DFT results

[GGA-PBEsol] RhNiAs (P4/nmm), (001) surface, 12.2 Å film: electron work function = 4.4 eV
[r²SCAN] full-Heusler TiCo₂Sn (110) surface, d_slab = 6.4 Å (remark: doubtful): electron work function = 4.4 eV